Computed values

Task: estimate the GFN1-xTB (tight binding) result for diamond-cubic Ge (Fd-3m).
Answer: B0 69 GPa
Measurements on Ge (Fd-3m) find a bulk modulus of 75.2 GPa (single crystal, 298 K, from single-crystal stiffnesses).

Q: What does PBE give for SrHfSb₂Te₂ (P4mm, tetragonal)?
A: The B0 is 52 GPa.

Q: What does SevenNet-l3i5 (machine-learned potential) give for InGa₂AlO₆ (Cm, monoclinic)?
A: The B0 is 139 GPa.

Task: estimate the PET-MAD-S 1.6 (machine-learned potential) result for CaZn₂PBi (Pmmm, orthorhombic).
Answer: B0 54 GPa

Q: What does MACE-MPA-0 (machine-learned potential) give for CrTiCN (Cm, monoclinic)?
A: The B0 is 229 GPa.

Q: What does PET-MAD-S 1.6 (machine-learned potential) give for Ca₂SnPCl₃ (P4/mmm, tetragonal)?
A: The B0 is 43 GPa.

Q: What does LDA give for RbF (Fm-3m, cubic)?
A: The B0 is 38 GPa.
When it is measured, the bulk modulus is 26.2 GPa (NaCl structure, 298 K, adiabatic).

Task: estimate the PBE result for Ni (Fm-3m, cubic).
Answer: B0 197 GPa
Experiment gives Ni (Fm-3m) a bulk modulus of 177.3 GPa (293 K, unmagnetised, soft).